With HSE06 ΔSCF on r2SCAN geometries, we obtain for lithium incorporated on the magnesium sublattice paired with a vacant oxygen site (Li_Mg–Vac_O) in MgO in Fm-3m (charge -1, atom: Mg with 5 O at 2.11 to 2.12 Å, 2.1 Å from the defect) (remark: such values missed their lab check, which had only other elements; the frozen core may make Mg's shifts 10 to 20% too large) a Mg 2p core-level shift (CLS) referenced to the ideal bulk crystal of -0.81 eV.